compound  space group  case  functional  remark  result
monoclinic Sr5Zr3Si8  C2, no. 5  -  DFT-PBE  -  density 4.080 g/cm³; mean distance to the nearest neighbour 2.708 Å; lattice constant a 8.819 Å; lattice constant b 11.59 Å; lattice constant c 8.518 Å; β of the conventional cell 118.9 °
trigonal AlBNP  P3m1, no. 156  -  PET-OMat-S (machine-learned potential)  without LO-TO splitting  highest zone-center phonon 841 cm⁻¹
GeSc2Te4  R-3m  -  DFT-PBEsol  doubtful  density of states within about 0.2 eV of the Fermi level 0.945 states/eV per atom
orthorhombic AuAg3  Cmmm, no. 65  uniaxial strain ∥ [001]: +3%, transverse dimensions constant  DFT (LDA)  doubtful  mean Fermi velocity 10.95 10⁵ m/s